crystal; symmetry; method; result; measured
NiP2Se7; C2, no. 5; r2SCAN+rVV10; "density 4.71 g/cm³; energy above competing phases 107 meV/atom; cohesive energy 3.14 eV/atom"; -
AlTaO4 (aluminum tantalum oxide); I41md, no. 109; r2SCAN; "density 7.30 g/cm³; energy above competing phases 42 meV/atom; cohesive energy 6.99 eV/atom"; AlTaO4 (alumotantite, Pbcn): density = 7.47 g/cm³
CaFe15As32 (calcium iron arsenide); C2/m, no. 12; r2SCAN; "density 6.96 g/cm³; energy above competing phases 91 meV/atom; cohesive energy 3.51 eV/atom; states at Fermi level 0.23 per eV per atom"; -
MgCo3Zn2 intermetallic; P-62m, no. 189; r2SCAN; "density 7.22 g/cm³; energy above competing phases 184 meV/atom; cohesive energy 3.04 eV/atom; states at Fermi level 0.76 per eV per atom"; -